Calculated properties

[rev-vdW-DF2] solid Ir(C7H5O2)(CO)2 (C7H5O2 has SMILES O=c1cccccc1[O-]), molecular crystal, space group P21/c, Z = 4 in the primitive cell, hypothetical structure based on the Rh analogue: average Ir–C bond length = 1.844 Å, average Ir–O bond length = 2.046 Å, shortest O···H contact between neighbouring molecules = 2.50 Å, nearest C–C distance between neighbouring molecules = 3.35 Å, shortest C···H contact between neighbouring molecules = 2.83 Å, nearest Ir–Ir distance between neighbouring molecules = 3.47 Å